Computed values

| crystal | system | method | remark | result |
|---|---|---|---|---|
| Ru(EtCp)2 adsorbed on Ru(0001) precovered with 3.8 NH per nm² | 1.59 nm² of surface per periodic cell | rev-vdW-DF2 | - | net Bader charge on the adsorbate -0.07 e; work function change on adsorption -0.70 eV; highest harmonic wavenumber of the adsorbate 3164 cm-1 |
| CH3CH2O adsorbate on Mo(110) | - | rev-vdW-DF2 | - | net Bader charge on the adsorbate -0.62 e; work function change on adsorption (one adsorbate per 1.12 nm²) -0.60 eV; highest harmonic wavenumber of the adsorbate 3011 cm-1 |
| ZrCl4 adsorbed on amorphous SiO2 with 4.1 OH per nm² | coverage 0.69 per nm², intact | r2SCAN+rVV10 | distant slab atoms move, so it may depend on the cell's size; one small patch, and a learned potential made the glass; the surface is metastable, as it has a lower form | net Bader charge on the adsorbate -0.04 e; vacuum level shift on adsorption 0.74 eV |